Computed values

| Formula | System | Theory | Remark | Mean polar displacement of Ta along a [Å] | Mean polar displacement of Ta along b [Å] | Mean polar displacement of Ta along c [Å] |
|---|---|---|---|---|---|---|
| perovskite-type KTaO₃ | (111) film, +2% equibiaxial in-plane strain, Cm phase, pseudocubic axes labelled so that a ≤ b ≤ c | r2SCAN+rVV10 | not checked against measurements; functionals disagree on how polar it is | 0.038 | 0.038 | 0.057 |